First-principles data

According to DFT-r2SCAN, ordered Cs$_{0.5}$Rb$_{0.5}$NaCdO$_2$ (space group C2) has an average volume per atom of 19 Å³ per atom.

According to mBEEF, LaCu$_2$Ga (space group R$\bar{3}$m) has an average volume per atom of 19 Å³ per atom.